Simulation summary

Crystal; Case; Theory; Remark; Result
single gas-phase pair of neutral Ar and Xe atoms; lowest-energy state found, with respect to the isolated atoms; scalar-relativistic PBE0; the same calculation in r2SCAN missed its lab check on noble gases' repulsion below 80 eV; "interaction energy (1.2 Å apart) 94.88 eV; interaction energy (1.3 Å apart) 67.44 eV; interaction energy (1.4 Å apart) 48.53 eV; interaction energy (1.5 Å apart) 35.82 eV; interaction energy (1.6 Å apart) 26.94 eV; interaction energy (1.8 Å apart) 15.43 eV"
single gas-phase pair of neutral N and Zr atoms; lowest-energy state found, with respect to the isolated atoms; scalar-relativistic ωB97M-V; not checked against measurements; "interaction energy (0.45 Å apart) 804.1 eV; interaction energy (0.5 Å apart) 597.9 eV; interaction energy (0.6 Å apart) 346.0 eV; interaction energy (0.7 Å apart) 201.6 eV; interaction energy (0.8 Å apart) 115.8 eV; interaction energy (0.9 Å apart) 64.55 eV"